Simulation summary

According to DFT (r2SCAN), Rb2GeBr2I2 [I4/mmm] (-1% biaxial strain in the (001) plane) has an electron band mass of 0.18 mₑ. According to DFT-PBEsol, B2 In1 O6 Tl1 [R-3] (biaxially strained by -3% in the (11-20) plane) has an electron band mass of 0.45 mₑ.